Task: estimate the DFT (PBE) result for orthorhombic PtNiSi2(100) in Pmn21 (10.5 Å thick film).
Answer: near-Fermi-level density of states (DOS, window half-width ≈ 0.2 eV) 0.372 states/eV per atom

Q: What does DFT (PBEsol) give for monoclinic Pt4Pd(100) in C2/m (4.0 Å thick film)?
A: The near-Fermi-level density of states (DOS, window half-width ≈ 0.2 eV) is 1.821 states/eV per atom.

Q: What does rev-vdW-DF2 give for rhombohedral elemental gallium(0001) in R-3m (12.3 Å thick film)?
A: The near-Fermi-level density of states (DOS, window half-width ≈ 0.2 eV) is 0.462 states/eV per atom.

Task: estimate the r2SCAN meta-GGA result for CsCl-type ruthenium monoaluminide(110) (10.6 Å thick film).
Answer: near-Fermi-level density of states (DOS, window half-width ≈ 0.2 eV) 0.943 states/eV per atom

Task: estimate the DFT (PBE) result for cubic potassium metal in Im-3m.
Answer: near-Fermi-level density of states (DOS, window half-width ≈ 0.2 eV) 0.744 states/eV per atom and ⟨v_F⟩ 8.272 10⁵ m/s

Q: What does DFT (PBEsol) give for the (001) surface of HfGe2 in Cmcm (5.6 Å film) (remark: doubtful)?
A: The near-Fermi-level density of states (DOS, window half-width ≈ 0.2 eV) is 0.477 states/eV per atom.

Task: estimate the MS2 result for ruthenium metal(0001) (12.7 Å thick film).
Answer: near-Fermi-level density of states (DOS, window half-width ≈ 0.2 eV) 0.976 states/eV per atom

Task: estimate the DFT-LDA result for the (001) surface of TaNbW2 in C2/c (6.9 Å film).
Answer: near-Fermi-level density of states (DOS, window half-width ≈ 0.2 eV) 1.009 states/eV per atom

Task: estimate the r2SCAN meta-GGA result for tetragonal YRh2Si2(100) in I4/mmm (8.0 Å thick film) (remark: doubtful).
Answer: near-Fermi-level density of states (DOS, window half-width ≈ 0.2 eV) 0.543 states/eV per atom

Task: estimate the DFT-LDA result for hexagonal AgIn(11-20) in P-6m2 (6.4 Å thick film) (remark: doubtful).
Answer: near-Fermi-level density of states (DOS, window half-width ≈ 0.2 eV) 0.401 states/eV per atom

Task: estimate the optB88-vdW result for a (0001)-oriented film of elemental iron (~10 Å thick, outermost Fe replaced by Ru).
Answer: near-Fermi-level density of states (DOS, window half-width ≈ 0.2 eV) 1.201 states/eV per atom, spin polarization near the Fermi level 0.78 % and largest single-site spin moment (m_max) 0.438 μ_B

Task: estimate the r2SCAN meta-GGA result for the (100) surface of WIrO4 in Cmmm (6.5 Å film).
Answer: near-Fermi-level density of states (DOS, window half-width ≈ 0.2 eV) 0.514 states/eV per atom